DFT results

According to HSE, Cu substituting for Pt in Cu3Au-type PtNi3 (sublattice concentration 1/8) (remark: doubtful: the cells may be in different spin or electronic states, so their differences needn't come from the stated change) has a D(E) averaged from about 0.4 eV below to about 0.4 eV above EF of 0.300 states/eV per atom, a degree of spin polarisation around EF of -51.76 %, a total spin moment ms of the cell of 25.96 μB and a largest on-site spin moment of 1.078 μB.
At the HSE12s level, the (100) surface of monoclinic Sc5SnTe5 in No. 12 (12.2 Å thick layer) shows an E_vac − EF of 3.74 eV.
According to r²SCAN, I substituting for Te in cubic V3Te in No. 223 (sublattice concentration 1/8) has a cell length a of 4.882 Å, an avg. dopant–NN distance (12 neighbors) of 2.732 Å and a relative change in volume per atom of -0.036 %.
At the GGA-PBEsol level, the (11-20) surface of hexagonal MgScAu2Si2 in No. 187 (8.4 Å thick layer) shows an E_vac − EF of 4.37 eV.
At the GAM level, a neutral vacancy on the Ge sublattice (site 7 of 9) in monoclinic ordered Sn0.3125Ge0.5625Si0.125 in No. 8 (48-atom supercell, referenced to the pure elements) (remark: doubtful: it includes the strain energy of another functional's geometry) shows an E_f of 1.88 eV.
According to HSE, triclinic Pd8Si2S in No. 2 has a D(E) averaged from about 0.4 eV below to about 0.4 eV above EF of 0.306 states/eV per atom.
According to r2SCAN+rVV10, a neutral native Se interstitial in trigonal NbMo3Se6Te2 in No. 156 (periodic cell with 36 atoms) has a maximum change in position of a host atom of 1.712 Å.
At the EAM (force field) level, rhombohedral CoNiCu2 in No. 166 shows a lowest zone-center optical phonon frequency (negative if imaginary) of 90.26 1/cm.
According to mBEEF, a neutral Ga-on-Sb antisite in tetragonal In2GaPSb2 in No. 119 (30-atom supercell, referenced to the pure elements) (remark: doubtful: it includes the strain energy of another functional's geometry) has an E_f of 1.35 eV.
At the vdW-DF-cx level, orthorhombic Sr11LuO24 in No. 38 shows a largest on-site spin moment of 0.405 μB.
According to rMS-RPBEl, the (010) surface of TlCdSb in Pnma (7.4 Å film) (remark: doubtful: it includes the strain energy of another functional's geometry) has a surface energy per unit area of 0.21 J/m^2.
At the MVS level, rhombohedral AgBC4PN3 in No. 160 shows an orientationally averaged effective hole mass (harmonic average) of 2.143 m0.
At the DFT-LDA level, orthorhombic Pd5SnTeSe in No. 65 shows a D(E) averaged from about 0.4 eV below to about 0.4 eV above EF of 0.439 states/eV per atom.
At the HSE level, Cs2ReFBr5 in I4mm (remark: not the ground state) shows a cell length a of 7.711 Å, a c-axis lattice parameter of 10.89 Å, a crystal density of 4.463 g cm⁻³, an avg. NN distance rNN of 2.685 Å and a minimum nearest-neighbour distance of 1.935 Å.
At the HSE level, a (100) thin film of YbAu2Si2 (t ≈ 11 Å, outermost Au atoms replaced with Pt) shows an E_vac − EF of 4.21 eV.
At the HSE level, the (110) surface of Zr4AuIn3 in P4/mmm (11.0 Å film) shows a D(E) averaged from about 0.2 eV below to about 0.2 eV above EF of 0.745 states/eV per atom.
At the AM05 level, monoclinic IrPt5Pd4Si5 in No. 5 (far configuration) shows a D(E) averaged from about 0.4 eV below to about 0.4 eV above EF of 0.330 states/eV per atom.
At the revPBE0 level, a neutral vacancy on the Te sublattice in monoclinic Mg2TeO5 in No. 15 (periodic cell with 48 atoms) shows a computed largest gap near EF of 2.850 eV, a computed HOMO-LUMO gap of 2.850 eV, a total spin moment ms of the cell of 6 μB and a largest on-site spin moment of 1.159 μB.
According to MS-B86bl, tetragonal Ba3MgAg2 in No. 123 has a D(E) averaged from about 0.2 eV below to about 0.2 eV above EF of 1.030 states/eV per atom.
At the GGA-PBEsol level, hexagonal ordered Ta0.6Nb0.4N in No. 187 shows an elastic stiffness constant C33 of 838.2 GPa, an elastic stiffness constant C44 of 247.0 GPa and a νH of 0.218.
At the r2SCAN+SOC level, the (010) surface of orthorhombic RbNa2AuO2 in No. 58 (10.1 Å thick layer) shows an IP of 2.35 eV.
According to r2SCAN+SOC, tetragonal LaPdAgSn2 in No. 129 has a D(E) averaged from about 0.2 eV below to about 0.2 eV above EF of 0.407 states/eV per atom.
According to GGA-PBEsol, a neutral Mo interstitial in VMo2CrO6 in R3 (40-atom cell) (remark: doubtful: the moment doesn't fit the electron count, so bands are partly filled on this k-mesh) has a computed HOMO-LUMO gap of 0.000 eV.
At the HSE level, Al substituting for Mg in tetragonal MgPt2 in No. 141 (sublattice concentration 1/8) shows a D(E) averaged from about 0.4 eV below to about 0.4 eV above EF of 0.293 states/eV per atom.
At the r²SCAN level, the (100) surface of orthorhombic Ag2S3 in No. 43 (12.0 Å thick layer) shows an electron affinity χ of 4.35 eV.
At the r²SCAN level, the (010) surface of monoclinic Al3B2P4As in No. 8 (3.6 Å thick layer) shows a surface energy per unit area of 0.70 J/m^2.
According to HSE, tetragonal AgZn2TlS4 in No. 121 has a computed bandgap of 1.53 eV.
According to HSE, Ag substituting for Ni in tetragonal Ir2CoNiAl4 in No. 123 (sublattice concentration 1/4) has a D(E) averaged from about 0.4 eV below to about 0.4 eV above EF of 0.210 states/eV per atom, a degree of spin polarisation around EF of 28.43 %, a total spin moment ms of the cell of 4.449 μB and a largest on-site spin moment of 1.480 μB.
According to PET-OMat-S (machine-learned potential), orthorhombic ZrMnZn2Cu2 in No. 44 has an aggregate shear-wave velocity VS of 2.698 km/s and an elastic Debye temperature θD of 366.6 K.
According to GGA-PBEsol, tetragonal Tl2CdGeS4 in No. 121 has a lowest zone-center optical phonon frequency (negative if imaginary) of 24.05 1/cm.
At the r²SCAN level, the (11-20) surface of hexagonal Mg2NiSi in No. 194 (4.1 Å thick layer) shows a D(E) averaged from about 0.2 eV below to about 0.2 eV above EF of 0.478 states/eV per atom.
At the HSE level, a neutral vacancy on the Ba sublattice in tetragonal ordered Ba0.8Ca0.2F2 in No. 87 (periodic cell with 30 atoms) shows an average displacement of first-nearest-neighbor atoms away from the defect site of 0.320 Å and a maximum change in position of a host atom of 0.860 Å.